Q: What does ωB97M-V//ωB97X-D3(BJ) give for the gas-phase dissociation PtCl2(PMe3)⁺ → PtCl2 + PMe3⁺ (remark: not checked against measurements)?
A: The ΔE_diss(0 K) is 2.69 eV.

Task: estimate the ωB97M-V//ωB97X-D3(BJ) result for the gas-phase dissociation MnCp(CO)2(PH3)⁺ → Mn(CO)2(PH3) + Cp⁺ (remark: not checked against measurements; the double hybrid and the other functionals disagree).
Answer: ΔE_diss(0 K) 6.12 eV

Q: What does ωB97M-V//ωB97X-D3(BJ) give for the gas-phase dissociation TaO(OH)(OtBu)2⁺ → Ta(OH)(OtBu)2⁺ + O (remark: not checked against measurements)?
A: The ΔE_diss(0 K) is 4.31 eV.

Task: estimate the ωB97M-V//ωB97X-D3(BJ) result for the gas-phase dissociation Mn(CF3)(CO)4⁻ → Mn(CO)4 + CF3⁻ (remark: not checked against measurements; far from the other functionals; a ground state's spin is unsure).
Answer: ΔE_diss(0 K) 3.46 eV

Task: estimate the ωB97M-V//ωB97X-D3(BJ) result for the gas-phase dissociation SnCl3(hfac)⁻ → SnCl2(hfac)⁻ + Cl (hfac: hexafluoroacetylacetonato) (remark: not checked against measurements).
Answer: ΔE_diss(0 K) 2.01 eV

Q: What does ωB97M-V//ωB97X-D3(BJ) give for the gas-phase dissociation WCl5(NEt2)⁻ → WCl4(NEt2)⁻ + Cl (remark: not checked against measurements; far from the other functionals)?
A: The ΔE_diss(0 K) is 2.85 eV.

Q: What does ωB97M-V//ωB97X-D3(BJ) give for GaCl₂(NiPr₂)⁺ → GaCl(NiPr₂)⁺ + Cl (gas phase) (remark: not checked against measurements; the ion is at best metastable)?
A: The ΔE_diss(0 K) is 2.97 eV.

Task: estimate the ωB97M-V//ωB97X-D3(BJ) result for the gas-phase dissociation Co(vtms)(CO)(NO)⁺ (rearranged) → Co(vtms)(NO)⁺ + CO (vtms: vinyltrimethylsilane) (remark: not checked against measurements; far from the other functionals; spin-contaminated; a ground state's spin is unsure).
Answer: ΔE_diss(0 K) 0.81 eV

Task: estimate the ωB97M-V//ωB97X-D3(BJ) result for the gas-phase dissociation Si(OMe)3(Me-amd)⁻ → Si(OMe)3 + Me-amd⁻ (Me-amd: N,N'-dimethylacetamidinato) (remark: not checked against measurements; the ion is at best metastable; a dipole-bound anion wouldn't show in this basis).
Answer: ΔE_diss(0 K) 2.24 eV

Q: What does ωB97M-V//ωB97X-D3(BJ) give for the gas-phase dissociation TiCp(NMe2)3⁺ → TiCp(NMe2)2 + NMe2⁺ (rearranged) (remark: not checked against measurements)?
A: The ΔE_diss(0 K) is 1.81 eV.

Q: What does ωB97M-V//ωB97X-D3(BJ) give for the gas-phase dissociation LaCp2Br⁻ → LaCpBr + Cp⁻ (remark: not checked against measurements)?
A: The ΔE_diss(0 K) is 3.36 eV.

Task: estimate the ωB97M-V//ωB97X-D3(BJ) result for the gas-phase dissociation AsMe2(OiPr)⁻ → AsMe(OiPr)⁻ + CH3 (remark: not checked against measurements; the ion is at best metastable).
Answer: ΔE_diss(0 K) 1.28 eV